Calculated properties

rhombohedral LiAuH₂ (R3̄m) (-3% uniaxial strain along [11-20]) was studied in r2SCAN meta-GGA (remark: without LO-TO splitting), where its maximum zone-center phonon frequency (no LO-TO splitting) equals 2050 cm⁻¹.
Within DFT (PBEsol), monoclinic V₂Au (C2/m) is found to have a Debye temperature Θ_D from the average sound velocity of 320.3 K.
Within DFT (PBEsol), rhombohedral Zr₂In₂N (R3̄m) (remark: without LO-TO splitting) is found to have a maximum zone-center phonon frequency (no LO-TO splitting) of 530 cm⁻¹.
trigonal Au₂AgSn₂ (P3̄m1) was studied in PET-OMAD-S (machine-learned potential), where its bulk modulus B_0 equals 78 GPa.